Sr2HfPtO6 in C2/m, Bi substituting for Hf, 1 in 4 by HISS (remark: doubtful: the run may have ended in a false, metastable or unconverged electronic or spin state) -> theoretical width of the largest electronic gap close to E_F 1.778 eV, theoretical highest occupied to lowest unoccupied eigenvalue gap 0.000 eV, net spin magnetisation per cell 0.500 μB, highest spin magnetic moment among all atomic sites 0.083 μB
Rb3K2CuSb2 in R-3m, Ca on the Rb site (next to 3 Cu, 4 K, 4 Rb and 3 Sb), 1 out of 12 by r²SCAN+D3(BJ) -> theoretical width of the largest electronic gap close to E_F 0.870 eV, theoretical highest occupied to lowest unoccupied eigenvalue gap 0.127 eV